DFT results

Calculations on gas-phase ZnF⁺ production via e⁻ + ZnF(OH) → ZnF⁺ + OH + 2e⁻ with CCSD(T)//ωB97X-D3(BJ) (remark: not checked against measurements) yield a thermodynamic energy threshold E_thr at 0 K of 13.60 eV.